## Hf7C5Cl4 [P3m1]
r²SCAN results
hyperbolic window width ΔE: 0.14 eV
chroma: 4
CIELAB L*: 61
color coordinate a*: -2
b*: -3
smallest principal value of ħω_p: 0.17 eV

## Ca4SiN4 [P-43m]
PBEsol results
formation energy: -0.83 eV/atom

## LuNbO3 [Amm2]
an independent-particle absorption spectrum (r2SCAN, shifted to HSE06's gap) results
theoretical absorption onset relative to the band gap: 0.04 eV
Δn(589 nm): 1.161
refractive index n (λ = 589 nm): 2.91

## BiInS3 [P21/m]
r2SCAN+rVV10 results
volume per atom: 24.8 Å3/atom

## RbKTa2O6 [R3m]
DD-RSH-CAM with spin-orbit coupling results
theoretical DD-RSH-CAM direct–fundamental gap difference E_g,dir − E_g: 0.00 eV

## Rb6MnInO6 [P-1]
r2SCAN+U results
highest magnetic moment on any atom: 3.14 μ_B
saturation magnetic polarisation J_s: 0.00 T
energetic preference for ferromagnetism over the lowest-lying alternative ordering: -32 meV per magnetic atom

## MnFe8Rh3 [Pmmm]
r²SCAN results
volume per atom: 12.8 Å3/atom

## BaAg2SnTe4 [I222]
r²SCAN results
volume per atom: 34.8 Å3/atom

## Pd4H3 [Cmmm]
PBEsol results
volume per atom: 9.3 Å3/atom

## Ag2BeSiTe4 [I-4], temperature: 600, bands: hse06, carriers: electrons, doping: 19
AMSET without the carriers' screening of phonons (r2SCAN's bands fitted to HSE06's, with spin-orbit coupling) results
Seebeck coefficient calculated with AMSET at 600 K and an electron concentration of 10¹⁹ cm⁻³: -323 μV K⁻¹

## Ba3Nb6Si4O26 [P31m]
r2SCAN with the gap of HSE06, with independent particles results
Im(ñ) of the film at 193 nm: 1.27
n_film(193 nm): 2.14

## NaLaO2 [I41/amd]
r2SCAN+rVV10 results
volume per atom: 16.2 Å3/atom

## Hf3V4O16 [P-1], NM calculation
r2SCAN+U results
bulk modulus: 108 GPa

## Lu3PtAu2Sn3 [Imm2]
PBEsol results
calculated density: 11.66 g cm⁻³
formation energy with respect to competing phases: 4 meV per atom
electronic density of states at the Fermi level N(E_F): 0.34 per eV per atom

## Tl2MgTe2 [Ibam]
r2SCAN+rVV10 results
formation energy: -0.57 eV/atom

## Ba2Ni2Cu [P63mc]
isotropic Eliashberg theory in r2SCAN results
T_c (iso. Eliashberg, r2SCAN, incl. any SOC correction): 0.0 K

## SrNd3Te4 [R-3m]
r²SCAN results
volume per atom: 33.3 Å3/atom

## Cu3TiTe3I [R3m]
r2SCAN+rVV10 results
formation energy: -0.41 eV/atom

## Al2MoN4 (112) surface [I-42d]
r²SCAN results
remark: may be polar
surface energy: 2.10 J/m2

## PtTe8 (137) surface [Fmmm]
r2SCAN+rVV10 results
surface energy: 0.42 J/m2

## lead metaniobate (PbNb2O6) [P-3]
r²SCAN results
net magnetic moment μ: 0.00 μB per atom

## ThCr2Si2-type SmNi2As2
r2SCAN+rVV10 results
volume per atom: 16.1 Å3/atom

## Sr3IrO6 [P21/c]
HSE06 results
phonon mean free path at which the normalized cumulative κ_L reaches 0.5 (BTE with HSE06, T = 300 K): 17.3 nm
4ph share of the total scattering rate of heat-carrying phonons at room temperature (HSE06 phonon BTE): 15.4 %
bulk-normalised phonon thermal conductivity κ_ph/κ_ph,bulk at grain size d = 50 nm and T = 300 K (HSE06): 74 %

## PdGa2 [Fm-3m], spin-orbit: if heavy
linear response in r2SCAN results
electron-phonon coupling constant λ: 0.83